First-principles data

Compound & Symmetry & Functional & Remark & Result \\
\hline
triclinic CaMg$_3$Sb$_2$N$_6$ & P1, triclinic & LDA & doubtful: it includes the strain energy of another functional's geometry & heat of formation -0.81 eV atom⁻¹ \\
LaAgSi2 & Cmcm & r2SCAN & - & heat of formation -0.58 eV atom⁻¹ \\
monoclinic LuBS$_3$ & C2/m, monoclinic & r2SCAN & - & total (electronic + ionic) dielectric constant 13.8 \\
rhombohedral LiGeAs & R3m, rhombohedral & HSE06 & - & highest phonon frequency at q = 0 for the cell used in the calculation 285.6 cm-1 \\